Computed values

Crystal & System & Functional & Energy of mixing from In3GaSe4 and In3GaS4 as such sheets [meV/atom] \\
\hline
In6Ga2Se3S5 & sheet & PBEsol & -1.955 \\